Mg16Cr3S19 [R3], temperature: 300 by HSE06 -> fraction of the scattering of heat-carrying phonons arising from four-phonon (4ph) processes in an HSE06 Boltzmann transport calculation at 300 K 8.0 %, HSE06 BTE mean free path Λ50 at 50% thermal conductivity accumulation at 300 K 31.5 nm
triclinic CuGeF6 [P-1], temperature: 300 by HSE06 -> fraction of the scattering of heat-carrying phonons arising from four-phonon (4ph) processes in an HSE06 Boltzmann transport calculation at 300 K 18.7 %, HSE06 BTE mean free path Λ50 at 50% thermal conductivity accumulation at 300 K 10.1 nm
tetragonal Be3CoS4 [I-42m], temperature: 300 by HSE06 -> fraction of the scattering of heat-carrying phonons arising from four-phonon (4ph) processes in an HSE06 Boltzmann transport calculation at 300 K 4.6 %, HSE06 BTE mean free path Λ50 at 50% thermal conductivity accumulation at 300 K 206.3 nm
orthorhombic HfWRe2N6 [Amm2], temperature: 300 by HSE06 -> fraction of the scattering of heat-carrying phonons arising from four-phonon (4ph) processes in an HSE06 Boltzmann transport calculation at 300 K 1.4 %, HSE06 BTE mean free path Λ50 at 50% thermal conductivity accumulation at 300 K 104.5 nm
monoclinic CoFeAu2O4 [P2/m], temperature: 300 by HSE06 -> fraction of the scattering of heat-carrying phonons arising from four-phonon (4ph) processes in an HSE06 Boltzmann transport calculation at 300 K 13.5 %, HSE06 BTE mean free path Λ50 at 50% thermal conductivity accumulation at 300 K 70.6 nm
trigonal GaCrF6 [P312], temperature: 300 by HSE06 -> fraction of the scattering of heat-carrying phonons arising from four-phonon (4ph) processes in an HSE06 Boltzmann transport calculation at 300 K 5.7 %, HSE06 BTE mean free path Λ50 at 50% thermal conductivity accumulation at 300 K 50.4 nm
RaSrGe [Pnma], temperature: 300 by HSE06 -> fraction of the scattering of heat-carrying phonons arising from four-phonon (4ph) processes in an HSE06 Boltzmann transport calculation at 300 K 14.1 %, HSE06 BTE mean free path Λ50 at 50% thermal conductivity accumulation at 300 K 13.4 nm
tetragonal CuAu2O4 [I41/a], temperature: 300 by HSE06 -> fraction of the scattering of heat-carrying phonons arising from four-phonon (4ph) processes in an HSE06 Boltzmann transport calculation at 300 K 8.2 %, HSE06 BTE mean free path Λ50 at 50% thermal conductivity accumulation at 300 K 97.4 nm